First-principles data

Within r2SCAN, InPS₄ (space group I-4) ((100)-plane biaxial strain: +1.5%) is found to have a static dielectric constant κ of 8.

MgV2O6 (space group C2/m) was studied in GLLB-SC, where its harmonic average of the effective mass of holes over crystal directions equals 3.120 m₀.